We ran r2SCAN on NdAsO4 (P21/c) and found that its binding energy E_B of the indirect exciton screened by both electronic and ionic polarisation is 0.1478 eV, its phonon-screened binding energy E_b of the lowest-energy exciton is 0.1478 eV, its radius a_X of the lowest-lying exciton (lattice polarisation included) is 5.5 Å, its ionic-screening reduction in E_b relative to its value with electronic screening only (lowest exciton, direct or indirect) is 66 % and its phonon energy ħω below which 90% of the lattice screening arises is 111 meV.